Calculated properties

PBEsol+DMFT gives the (11-20) surface of Co2PdNi (space group P-6m2) (5.1 Å film) a max. long-lived d moment (PM state) of 1.671 Bohr magnetons, a largest equal-time local magnetic moment of any d shell of 1.902 Bohr magnetons and a mass enhancement m*/m of 4.392.
PBEsol+DMFT predicts that a Pd4Te(001) slab (space group P-421c, #114) (11.5 Å thick layer) has a max. long-lived d moment (PM state) of 0.049 Bohr magnetons, a largest equal-time local magnetic moment of any d shell of 0.666 Bohr magnetons and a mass enhancement m*/m of 1.077.